MnNiBi (space group F-43m)
functional: r²SCAN
highest magnetic moment on any atom: 4.02 Bohr magnetons
saturation magnetisation μ_0M_s: 0.87 T
magnitude of the spin polarisation of the Fermi-level density of states: 40 %
E(lowest non-FM order) − E(FM): 131 meV per magnetic atom

monoclinic GaNi$_{4}$Ge$_{3}$ (space group Cm, no. 8)
functional: r²SCAN
net magnetic moment μ: 0.0 μB/atom

monoclinic OsSbS (space group P2$_{1}$/c, no. 14)
functional: r²SCAN
net magnetic moment μ: 0.0 μB/atom

La36CrMo5O72 (space group P-1)
functional: HSE
calculated E$_{gap}$: 2.2 eV